| Formula | System | Method | Remark | Result |
|---|---|---|---|---|
| amorphous indium zinc oxide with an atomic In:Zn ratio of 2:1 | O atom (bonded to 3 In at 2.05 to 2.14 Å), pristine, quenched model 5 | r²SCAN | such values missed their lab check; a learned potential made the glass | quadrupole coupling C_Q of ¹⁷O 5.99 MHz; field-gradient asymmetry η 0.47 |
| amorphous gallium zinc oxide with an atomic Ga:Zn ratio of 1:1 | O atom (bonded to 2 Ga and 1 Zn; 3.04 Å from the defect) at an O vacancy holding two H (charge +2; as one H on metal and a hydroxyl; the missing O was bonded to 2 Ga and 1 Zn; nearest metals Ga at 1.7 Å, Ga at 1.9 Å, Zn at 2.3 Å, Zn at 2.7 Å and Ga at 3.4 Å) | LAK on r²SCAN geometries | such values missed their lab check; a learned potential made the glass; the sign means little, as η is near 1 | quadrupole coupling C_Q of ¹⁷O -4.06 MHz |
| Ga$_{2}$O$_{3}$ in the amorphous phase | O atom (bonded to 3 Ga; 3.81 Å from the defect) at interstitial H (charge -1; as a hydroxyl; nearest metals Ga at 2.5 Å, Ga at 2.5 Å, Ga at 2.7 Å, Ga at 2.9 Å and Ga at 3.1 Å) | r²SCAN | such values missed their lab check; a learned potential made the glass; metals trap two of the electrons | quadrupole coupling C_Q of ¹⁷O 5.69 MHz; field-gradient asymmetry η 0.63 |
| amorphous indium gallium oxide with an atomic In:Ga ratio of 1:5 | O atom (bonded to 2 In and 2 Ga at 1.91 to 2.33 Å), pristine, quenched model 5 | HSE06 on r²SCAN geometries | such values missed their lab check; a learned potential made the glass | quadrupole coupling C_Q of ¹⁷O 2.76 MHz |
| amorphous gallium zinc oxide with an atomic Ga:Zn ratio of 5:1 | O atom (bonded to 3 Ga; 2.64 Å from the defect) at an O vacancy (charge +2; the missing O was bonded to 3 Ga; nearest metals Ga at 1.8 Å, Ga at 1.9 Å, Ga at 2.6 Å, Ga at 3.2 Å and Ga at 3.3 Å) | r²SCAN | such values missed their lab check; a learned potential made the glass; includes a lasting rearrangement of the glass | quadrupole coupling C_Q of ¹⁷O 5.70 MHz; field-gradient asymmetry η 0.14 |
| amorphous multicomponent oxide with In, Ga and Zn cations in a mole ratio of 2:3:1 | O atom (of a hydroxyl; neighbours Ga at 1.88 Å (which has 4 O), In at 2.15 Å (6 O); H at 0.975 Å; 0.98 Å from the defect) at interstitial H (charge +1; as a hydroxyl; nearest metals Ga at 2.4 Å, Ga at 2.6 Å, In at 2.7 Å, Ga at 2.8 Å and Ga at 3.0 Å) | LAK on r²SCAN geometries | such values missed their lab check; a learned potential made the glass; the sign means little, as η is near 1 | quadrupole coupling C_Q of ¹⁷O 6.19 MHz; field-gradient asymmetry η 0.98 |